At the RPBE level, V_Ti-mediated Cr_Ti diffusion in C54-titanium disilicide (path: the lowest for long-range travel along one line) (remark: not checked against measurements) shows a diffusion barrier of 3.73 eV.
According to scalar-relativistic PBE0, the Rh–Re pair (neutral atoms, isolated) (lowest potential curve found, separated-atom asymptote set to zero) (remark: not checked against measurements; lacks spin-orbit coupling, which matters here) has a potential energy of interaction with the atoms 1.8 Å apart of 0.869 eV, a potential energy of interaction with the atoms 2 Å apart of -1.683 eV and a potential energy of interaction with the atoms 2.2 Å apart of -2.236 eV.
According to r2SCAN-D4//ωB97X-D3(BJ), the gas-phase electron–HCOF collision process yielding the HCO⁺ fragment ion, a neutral F atom and 2 free electrons (remark: not checked against measurements) has a thermodynamic energy threshold E_thr at 0 K of 13.56 eV.
At the rev-vdW-DF2 level, CH2CCCHCHC(ads) → CHCCCHCHC(ads) + H(ads) on the Rh(211) surface shows a dTS(C-H), breaking bond of 1.52 Å, an abs(ν_imag) at the TS, rigid slab of 865 cm⁻¹, a net Bader charge of the adsorbate at the transition state of -0.87 e and a change in forward activation energy on including zero-point energy of -0.20 eV.
At the rev-vdW-DF2 level, an ordered monolayer of the amine C6H7N (R-NH2 → RNH2*, R = phenyl) on pristine TiN(100) (Γ = 3.74 molecules nm⁻², 1/cell) (remark: this kind of calculation missed its lab check) shows a monolayer thickness (top atom of the uncoated surface to top atom of the molecules, excluding H) of 5.3 Å.
According to r2SCAN meta-GGA, an In atom (bonded to 5 O; 3.90 Å from the defect) at an O vacancy holding one H (charge -1; as H on metal; the missing O was bonded to 2 In and 1 Ga; nearest metals Ga at 1.9 Å, In at 2.0 Å, In at 2.2 Å, Zn at 3.3 Å and Zn at 3.4 Å) in reduced-density amorphous InGaZnO4 (ρ = 4.75 g cm⁻³) (remark: not checked against measurements; a learned potential made the glass; the structure isn't a minimum in HSE06; metals trap two of the electrons, and in HSE06 such forms are almost never as stable as charge +1; without the cell's charged background, about 0.2 eV higher per unit of positive charge; with the core hole its sign may differ) has an initial-state indium 1s core-electron binding energy minus its mean value in the film without defects of 0.17 eV and an initial-state In 1s core-level binding energy shift relative to the same atom in the defect-free structure of 0.19 eV.
At the scalar-relativistic r2SCAN level, an isolated pair of neutral F and Tl atoms (lowest electronic state found, classical scattering by the repulsive part of the potential, Tl striking F at rest, by laboratory energy) (remark: not checked against measurements) shows a nuclear stopping cross-section εn at an incident energy of 1176 eV of 633 eV Å², a nuclear stopping cross-section εn at an incident energy of 3527 eV of 1150 eV Å², a nuclear stopping cross-section εn at an incident energy of 11758 eV of 1980 eV Å² and a nuclear stopping cross-section εn at an incident energy of 35273 eV of 2900 eV Å².
At the transition-state theory on HSE06-D3(BJ)//r2SCAN+rVV10 level, the reaction N-H* + Si3H8 → N-SiH2(SiH3)* + SiH4 on NH2/NH-terminated amorphous Si3N4 (4.3 NH2/nm², 4.3 NH/nm²) (A = 1.16 nm², P = 10 Pa) (remark: not checked against measurements; its edge-sharing tetrahedra may be unusually reactive; one patch of a glass that a learned potential made; other bonds change too; the slab has a lower form) shows an Arrhenius activation energy for desorption of the gaseous product at 250 °C of 0.30 eV and a base-10 logarithm of the product desorption rate constant in s⁻¹ at 250 °C of 11.9.